First-principles data

A Br atom (bonded to Si) of intact adsorbed SiBr4 on uncovered (111) face of iridium (coverage 0.98 per nm²) was studied in PBEsol ΔSCF on r2SCAN+rVV10 geometries (remark: not checked against measurements; at best metastable, as a reacted form is lower; a charge-transfer final state, so the main line may lie higher), where its Br 3d5/2 BE shift (after adding the work function of the surface without adsorbates, reference: Br attached to Si in SiBr$_{4}$ vapor) equals -2.13 eV. Within DFT-PBEsol, Co (P6$_{3}$/mmc, No. 194) (under a constant hydrostatic pressure of 8 GPa, in tension along [0001], other stresses relaxed, stress and strain counted from the hydrostatic state) is found to have an interatomic distance for the most elongated Co–Co neighbor pair under 0% tensile strain of 2.415 angstrom, an interatomic distance for the most elongated Co–Co neighbor pair under 1% tensile strain of 2.429 angstrom, an interatomic distance for the most elongated Co–Co neighbor pair under 2.5% tensile strain of 2.451 angstrom, an interatomic distance for the most elongated Co–Co neighbor pair under 5% tensile strain of 2.488 angstrom, an interatomic distance for the most elongated Co–Co neighbor pair under 7.5% tensile strain of 2.526 angstrom and an interatomic distance for the most elongated Co–Co neighbor pair under 10% tensile strain of 2.564 angstrom. CoCp(CO)2 adsorbed on Si(111), with one CH3 on each top Si atom (coverage 0.87 per nm², intact) was studied in rev-vdW-DF2//r2SCAN+rVV10 (remark: not checked against measurements), where its electronic adsorption energy ΔE$_{ads}$, exothermic negative equals -0.37 eV. the gas-phase formation of CH$_{3}$N(CH$_{3}$)SiH$_{2}$PH$_{2}$ and H$_{2}$ from SiH$_{3}$N(CH$_{3}$)$_{2}$ and PH$_{3}$ by protonolysis was studied in PBE0-D3(BJ)//ωB97X-D3(BJ) (remark: the same calculation in ωB97M-V missed its lab check on activation energies), where its ΔH‡ (298 K, singlet path, vs. separated reactants) equals 183.6 kJ/mol. An O atom (bonded to 4 In; 3.95 Å from the defect) at interstitial H (charge -1; as a hydroxyl; nearest metals In at 2.6 Å, In at 2.6 Å, In at 2.7 Å, Zn at 2.9 Å and In at 2.9 Å) in amorphous In-Zn-O with In:Zn = 5:1 was studied in DFT-r2SCAN (remark: such values missed their lab check; a learned potential made the glass; it may ionize in a larger cell; metals trap two of the electrons, and in HSE06 such forms are almost never as stable as charge +1; includes a lasting rearrangement of the glass), where its oxygen-17 quadrupolar coupling C_Q equals 0.97 MHz and its quadrupole asymmetry parameter η equals 0.14. A Ga atom (bonded to 4 O; 3.73 Å from the defect) at an O vacancy holding one H (charge -1; as H on metal; the missing O was bonded to 3 In and 1 Zn; nearest metals Zn at 1.7 Å, In at 1.9 Å, In at 2.0 Å, In at 2.4 Å and Ga at 3.7 Å) in a-InGaZnO (In:Ga:Zn = 2:1:1) was studied in LAK on r2SCAN geometries (remark: such values missed their lab check; a learned potential made the glass; it may ionize in a larger cell; metals trap two of the electrons, and in HSE06 such forms are almost never as stable as charge +1), where its ⁷¹Ga C_Q equals -9.9 MHz. Within RPBE on r2SCAN geometries, the recoil ejection of Al(OH) from the surface of AlN(10-10) terminated by one OH per surface Al atom and one H per surface N atom (kick along the outward normal to the group Al(OH) as a whole, which has 3 Al-N bonds to the surface and whose Al lies 2.16 Å below the highest atom, 0.93 nm² cell at 0 K) (remark: not checked against measurements) is found to have a single-point removal energy of neutral Al(OH) with no geometry optimization of 8.31 eV. the reaction CH3CH2CH2CH* → CH3CH2CH2C* + H* on Co/Si-terminated CoSi2(110) was studied in harmonic transition-state theory on rev-vdW-DF2 (remark: this method missed its lab check on barriers), where its log₁₀ of the forward rate constant k$_{f}$ (s⁻¹) at 200 °C equals 0.3, its log₁₀ of the forward rate constant k$_{f}$ (s⁻¹) at 300 °C equals 2.6, its log₁₀ of the forward rate constant k$_{f}$ (s⁻¹) at 400 °C equals 4.2 and its log10 of the reverse rate constant in s⁻¹ at 300 °C, per site at unit coverages equals 5.1. Within DFT-r2SCAN, an O atom (bonded to 3 In and 1 Ga; 3.98 Å from the defect) at interstitial H (charge -1; as H on metal; nearest metals In at 1.9 Å, In at 2.2 Å, Ga at 2.8 Å, Zn at 2.9 Å and In at 2.9 Å) in amorphous In-Ga-Zn oxide (In:Ga:Zn = 3:1:1) (remark: such values missed their lab check; a learned potential made the glass; usually not the lowest form at this charge) is found to have an oxygen-17 quadrupolar coupling C_Q of -1.45 MHz and a quadrupole asymmetry parameter η of 0.34. Within r2SCAN+rVV10, the ligand transfer F* + Zn(CH3)2 → CH3* + ZnF(CH3), which hands CH3 to a top Al atom (originally bonded to 2 O and 2 F) on fluorinated α-Al$_{2}$O$_{3}$ (0001) surface with an F coverage of 10.2 nm⁻² (1.37 nm² cell) (remark: the starting site has a lower form) is found to have a q$_{Bader}$(Al, reacting atom) at the TS of 2.55 e, a q$_{Bader}$(F, reacting atom) at the TS of -0.83 e, a q$_{Bader}$(Zn, reacting atom) at the TS of 1.01 e and a q$_{Bader}$(C, reacting atom) at the TS of -0.78 e. Within DD-r2SCAN, the carbon-zinc pair (C$_{\mathrm{O}}$–Zn$_{\mathrm{Ga}}$) in monoclinic Ga$_{2}$O$_{3}$ (in its lowest form at each charge) (remark: not checked against measurements) is found to have a lowest eigenvalue of the elastic dipole tensor in charge state +3, with the Fermi level at the VBM (positive for lattice expansion) of 3.5 eV, an elastic dipole tensor, middle principal component, q = +3, E$_{F}$ at VBM, positive if the defect expands the lattice of 10.2 eV and a maximum eigenvalue of the elastic dipole tensor P$_{ij}$ for q = +3 and E$_{F}$ = E$_{VBM}$ (positive = expansive) of 14.4 eV. Within LDA on r2SCAN+rVV10 geometries, a shorted capacitor of polar (Pca21) Hf0.5Zr0.5O2 (001) between Si-ended CoSi2(001) electrodes (8 cation planes thick, ordered alloy, fluorite-type CoSi2 strained to fit the film, abrupt single-domain model, polarization counted from cubic fluorite, with 1 O removed for each outermost cation at its top interface, polarized away from the top interface) (remark: not checked against measurements; the electrode is strained by up to 5.1%) is found to have an E$_{⊥}$ in the film (normal to the film plane, negative if opposing P) of 0.7 MV/cm. Ni in place of one Ru atom 2.3 Å below the Ru(10-11) surface was studied in rev-vdW-DF2 (remark: this method missed its lab check on pure metals), where its substitution energy E$_{sub}$ (Ni from FM bulk Ni, Ru to bulk Ru) equals 0.54 eV and its impurity segregation energy, E(this site) − E(same site type 4.4 Å deep) equals 0.16 eV. Within PBE0-D3(BJ) on r2SCAN+rVV10 geometries, the reaction Si-O + HBr → Si-Br + H-O of one molecule with one Si-O bond in amorphous phase of MgSiO$_{3}$ (lowest found in a search over such bonds) (remark: the same calculation in r2SCAN+rVV10 missed its lab check on reaction energies; a learned potential made the glass; the search is unsure in glasses with a metal; the attacked bond doesn't fully break) is found to have a net reaction energy E$_{rxn}$ (reference: molecule in vacuum and empty glass matrix, negative values favorable) of 0.31 eV. Within r2SCAN+rVV10, the reaction CCl4(g) → CCl3* + Cl* (dissociative adsorption; CCl3 goes to the As atom and Cl to the Ga atom) at two top atoms that face each other across a trough (bare Ga and bare As) on clean GaAs(110) (1.35 nm² cell) (remark: its electronic state is in doubt) is found to have a zero-point vibrational contribution to the activation energy out of the adsorbed precursor state of -0.02 eV and a zero-point energy correction to the transition-state energy relative to the separated reactants of -0.01 eV. Within harmonic transition-state theory on r2SCAN+rVV10//rev-vdW-DF2, the reaction Rh(acac)3* → Rh(acac)2* + acac* on Rh(111) precovered with 5.7 CO per nm² (1.57 nm² cell, acac: acetylacetonate) (remark: the same calculation in rev-vdW-DF2 missed its lab check on clean surfaces' barriers; the saddle has no imaginary mode on a rigid slab; any barrier to entering the layer is left out; DFT didn't follow the whole path; the slab's lower magnetic state isn't used; may be too fast, as any rise to the separated fragments isn't counted) is found to have a log10 γ (reaction probability per gas-phase collision with the surface, no blocking by the layer, 300 °C) of 0.0.